Simulation summary

| crystal | space group | system | functional | remark | substitution energy [eV] |
|---|---|---|---|---|---|
| K4PdP2S8 | P-1 | N substituting for S (site 4 of 4), 1 in 16 | GGA-PBEsol | - | 2.16 |
| Cd4ZnS5 (cadmium zinc sulfide) | #82 | bromine on the sulfur site (Br_S) (next to 4 Cd), 1 out of 15 | HSE | doubtful: it includes the strain energy of another functional's geometry | 1.21 |
| Pd4Cu intermetallic | #139 | zinc on the copper site (Zn_Cu), 1 out of 5 | PET-OMat-S (machine-learned potential) | - | -1.07 |
| NaInGe (sodium indium germanide) | #216 | magnesium on the sodium site (Mg_Na), 1 out of 8 | AM05 | doubtful: it includes the strain energy of another functional's geometry | 0.15 |
| V2Rh9Al | P4/mmm | In substituting for Al, 1 in 4 | HSE | - | 1.39 |
| AsGaIn5Sb5 | #156 | tellurium on the arsenic site (Te_As), 1 out of 4 | PET-OMat-S+D3(BJ) (machine-learned potential) | - | -0.23 |
| Mg2Pb5Se7 (magnesium lead selenide) | #2 | gold on the magnesium site (Au_Mg), 1 out of 4 | HSE | doubtful: it includes the strain energy of another functional's geometry | 3.33 |
| trirutile O6Ta2V | - | carbon on the oxygen site (C_O) (site 1 of 2), 1 out of 24 | OFR2 | not the ground state; doubtful: it includes the strain energy of another functional's geometry | 5.29 |
| Hf2Pt9Zn intermetallic | #123 | gold on the platinum site (Au_Pt) (site 2 of 4), 1 out of 18 | GGA-PBEsol | - | 0.69 |
| WTiMo2S8 (tungsten titanium molybdenum sulfide) | #156 | chromium on the molybdenum site (Cr_Mo) (site 1 of 2), 1 out of 6 | GGA-PBEsol | doubtful: it includes the strain energy of another functional's geometry | 0.85 |
| 2H-niobium disulfide | - | vanadium on the niobium site, 1 out of 8 | HSE06+D3(BJ) | doubtful: it includes the strain energy of another functional's geometry | -0.35 |
| chalcopyrite zinc germanium arsenide | #122 | niobium on the germanium site (Nb_Ge), 1 out of 10 | r2SCAN+rVV10 | - | 0.80 |